Simulation summary

Q: What does harmonic transition-state theory on rev-vdW-DF2 give for Si₂H₆* dissociation to SiH₃SiH₂* + H* on Cl/Rh(111) with 4.0 Cl atoms/nm² (lateral cell area: 1.01 nm²) (remark: this method missed its lab check on clean surfaces' barriers; a bond is so stretched that an adsorbate may be little more than its pieces; an adsorbed state may be short-lived; the saddle is mainly another motion than the bond's breaking)?
A: The log10 of the reverse rate coefficient in s⁻¹ per surface site at 300 °C, for unit coverages of the reacting species is -14.9.

Task: estimate the harmonic transition-state theory on RPBE//rev-vdW-DF2 result for the elementary step hfac* + CH₃CH₂OH* → H(hfac)* + CH₃CH₂O* over Ir(111) (Hhfac: hexafluoroacetylacetone (enol), hfac: hexafluoroacetylacetonate).
Answer: log10 of the reverse rate coefficient in s⁻¹ per surface site at 300 °C, for unit coverages of the reacting species 13.1

Task: estimate the harmonic transition-state theory on r2SCAN+rVV10//rev-vdW-DF2 result for the reaction Mo(CH3)I3* + H* → MoI3* + CH4* on Mo(110) (remark: the same calculation in rev-vdW-DF2 missed its lab check on barriers; a bond is so stretched that an adsorbate may be little more than its pieces; the path may rise further; only an estimate, as no saddle converged).
Answer: log10 of the reverse rate coefficient in s⁻¹ per surface site at 300 °C, for unit coverages of the reacting species 4.8

Task: estimate the harmonic transition-state theory on optB88-vdW//rev-vdW-DF2 result for AlH(CH₃)₂Cl(ads) + Ti(CH₃)Cl₂(ads) → Al(CH₃)₂Cl(ads) + TiH(CH₃)Cl₂(ads) on Al-terminated γ-TiAl(110) (remark: the same calculation in rev-vdW-DF2 missed its lab check on barriers; the saddle is only one stage's, and another may be higher; the barrier may be far too high, as the path may not begin at the reactant's lowest pose; the path may not begin at the reactant's pose; DFT didn't follow the whole path).
Answer: log10 of the reverse rate coefficient in s⁻¹ per surface site at 300 °C, for unit coverages of the reacting species 5.1

Task: estimate the harmonic transition-state theory on rev-vdW-DF2 result for the reaction Ru(C2H5)Cp(CO)* → RuCp(CO)* + C2H5* on Ru(10-11) (remark: this method missed its lab check on barriers; the barrier may be far too high, as the path may not begin at the reactant's lowest pose; the path may not begin at the reactant's pose).
Answer: log10 of the reverse rate coefficient in s⁻¹ per surface site at 300 °C, for unit coverages of the reacting species 0.7

Q: What does harmonic transition-state theory on optB88-vdW//rev-vdW-DF2 give for *SiClF → *SiCl + *F on t-MoSi₂(112) (tetragonal phase, Si-terminated) (remark: the same calculation in rev-vdW-DF2 missed its lab check on barriers; the surface itself rearranges; the saddle has no imaginary mode on a rigid slab)?
A: The log10 of the reverse rate coefficient in s⁻¹ per surface site at 300 °C, for unit coverages of the reacting species is 4.4.

Task: estimate the harmonic transition-state theory on RPBE//rev-vdW-DF2 result for the reaction SiH2Br2* → SiHBr2* + H* on Si-terminated C54-TiSi2(111) (remark: no saddle, as the path falls straight to the products).
Answer: log10 of the reverse rate coefficient in s⁻¹ per surface site at 300 °C, for unit coverages of the reacting species 8.7 and reactive sticking coefficient at 300 °C (log10) -6.5

Q: What does harmonic transition-state theory on rev-vdW-DF2 give for the reaction TaI5* → TaI4* + I* on Si-terminated TaSi2(10-12) (remark: this method missed its lab check on barriers; the surface itself rearranges; the saddle has no imaginary mode on a rigid slab; the saddle is mainly another motion than the bond's breaking; further bonds break past the saddle)?
A: The log10 of the reverse rate coefficient in s⁻¹ per surface site at 300 °C, for unit coverages of the reacting species is -0.4.

Q: What does harmonic transition-state theory on RPBE//rev-vdW-DF2 give for the reaction Cu(cod)* → Cu* + cod* on Al-terminated θ-CuAl2(001) (cod: 1,5-cyclooctadiene) (remark: the surface itself rearranges; the saddle has no imaginary mode on a rigid slab)?
A: The log10 of the reverse rate coefficient in s⁻¹ per surface site at 300 °C, for unit coverages of the reacting species is 6.1.

Q: What does harmonic transition-state theory on r2SCAN+rVV10//rev-vdW-DF2 give for AlCp(N(CH₃)₂)2(ad) → Al(N(CH₃)₂)2(ad) + Cp(ad) on CoAl(110) (Al/Co-terminated) (remark: the same calculation in rev-vdW-DF2 missed its lab check on barriers; the energy of spin polarization is rev-vdW-DF2's; the slab's lower magnetic state isn't used)?
A: The log10 of the reverse rate coefficient in s⁻¹ per surface site at 300 °C, for unit coverages of the reacting species is 9.9 and the reactive sticking coefficient at 300 °C (log10) is 0.0.

Q: What does harmonic transition-state theory on r2SCAN+rVV10//rev-vdW-DF2 give for MoO(NH)(OH)Cl₂(ad) → Mo(NH)(OH)Cl₂(ad) + O(ad) on β-Mo₂N(001) (Mo/N-terminated) (remark: the same calculation in rev-vdW-DF2 missed its lab check on barriers; the program warned about an electronic state)?
A: The log10 of the reverse rate coefficient in s⁻¹ per surface site at 300 °C, for unit coverages of the reacting species is -0.3.